When SnNiIn (space group P4/nmm) is calculated with MS-B86bl (remark: doubtful: it includes the strain energy of another functional's geometry), the formation energy per atom is -0.14 eV atom⁻¹.
When TiHfBS (space group R3m) is calculated with PBEsol, the formation energy per atom is -1.14 eV atom⁻¹.
We ran PBEsol on CdZnBa (space group C2/m) and found that its formation energy per atom is -0.25 eV atom⁻¹.
We ran WC on WNb2HfN4 (space group Pmm2) (remark: doubtful: it includes the strain energy of another functional's geometry) and found that its formation energy per atom is -1.17 eV atom⁻¹.
When NbVN2 (space group P-6) is calculated with vdW-DF2, the formation energy per atom is -1.05 eV atom⁻¹.
We ran GAM on AlAg2La3 (space group P-3m1) (remark: doubtful: it includes the strain energy of another functional's geometry) and found that its formation energy per atom is -0.11 eV atom⁻¹.
We ran LDA on V5Ga (space group Cmmm) and found that its formation energy per atom is -0.14 eV atom⁻¹.
We ran OFR2 on NaBVO4 (space group I-4) (remark: doubtful: it includes the strain energy of another functional's geometry) and found that its formation energy per atom is -2.31 eV atom⁻¹.
We ran HSE06+D3(BJ) on VTaHf2S4Se4 (space group C2/m) and found that its formation energy per atom is -1.37 eV atom⁻¹.
We ran LDA on InSbTe4 (space group C2/m) (remark: doubtful: it includes the strain energy of another functional's geometry) and found that its formation energy per atom is -0.11 eV atom⁻¹.
When V2MoS6 (space group R-3) is calculated with rVV10, the formation energy per atom is -0.89 eV atom⁻¹.
When KBC (space group P-6m2) is calculated with PET-OMAD-S (machine-learned potential), the formation energy per atom is 0.18 eV atom⁻¹.
When SnCdNa2Te4 (space group I-4) is calculated with PBEsol, the formation energy per atom is -0.46 eV atom⁻¹.
When HfPt3S8 (space group P-3m1) is calculated with HSE06+D3(BJ), the formation energy per atom is -0.86 eV atom⁻¹.
When MgPbAsP (space group I212121) is calculated with WC (remark: doubtful: it includes the strain energy of another functional's geometry), the formation energy per atom is -0.11 eV atom⁻¹.
We ran PBEsol on ordered MgAs0.5P1.5 (space group C2) and found that its formation energy per atom is -0.35 eV atom⁻¹.
When WVPd4 (space group P4/mmm) is calculated with LDA (remark: doubtful: it includes the strain energy of another functional's geometry), the formation energy per atom is -0.19 eV atom⁻¹.
We ran LAK on V3Nb3Hf2S12 (space group P1) (remark: doubtful: it includes the strain energy of another functional's geometry) and found that its formation energy per atom is -1.22 eV atom⁻¹.
We ran PBEsol on Al3NiRh2 (space group P4/mmm) and found that its formation energy per atom is -0.94 eV atom⁻¹.
We ran r2SCAN on LaCsSSe (space group R3m) and found that its formation energy per atom is -2.14 eV atom⁻¹.
When Cd6Ni3RhCo2 (space group Immm) is calculated with HSE06 (remark: doubtful), the formation energy per atom is -0.03 eV atom⁻¹.
We ran LDA on ordered Y2Sc0.5In0.5N3 (space group Pm) (remark: doubtful: it includes the strain energy of another functional's geometry) and found that its formation energy per atom is -1.80 eV atom⁻¹.
When Ga2Ca2SrAs4 (space group C2/m) is calculated with WC (remark: doubtful: it includes the strain energy of another functional's geometry), the formation energy per atom is -0.86 eV atom⁻¹.
When MoCd3N4 (space group Pmn21) is calculated with r2SCAN, the formation energy per atom is -0.05 eV atom⁻¹.
When SrMg2Pt (space group R3m) is calculated with HSE06 (remark: doubtful: it includes the strain energy of another functional's geometry), the formation energy per atom is -0.55 eV atom⁻¹.
We ran PET-OMat-S+D3(BJ) (machine-learned potential) on chalcopyrite cadmium tin arsenide (space group I-42d) and found that its formation energy per atom is -0.06 eV atom⁻¹. Experiment gives it a formation enthalpy of -60.7 kJ/mol.
We ran rev-vdW-DF2 on SnCdCuAgS4 (space group I-4) (remark: doubtful: it includes the strain energy of another functional's geometry) and found that its formation energy per atom is -0.45 eV atom⁻¹.
We ran PBEsol on Sc2InAl3N6 (space group P3m1) and found that its formation energy per atom is -1.23 eV atom⁻¹.
We ran TPSS on ordered Si0.125Ge0.875 (space group R3) (remark: doubtful: it includes the strain energy of another functional's geometry) and found that its formation energy per atom is 0.13 eV atom⁻¹.
We ran PBEsol on NiPt2CoSi2 (space group R3m) and found that its formation energy per atom is -0.54 eV atom⁻¹.
When Ti2WZrSi4 (space group Pm) is calculated with r2SCAN+SOC, the formation energy per atom is -0.60 eV atom⁻¹.
When SiZrCN (space group R3m) is calculated with LDA (remark: doubtful: it includes the strain energy of another functional's geometry), the formation energy per atom is -0.64 eV atom⁻¹.